Calculated properties

[DFT-PBEsol] lanthanum trialuminide in R-3m, no. 166: average volume per atom = 21.5 Å³/atom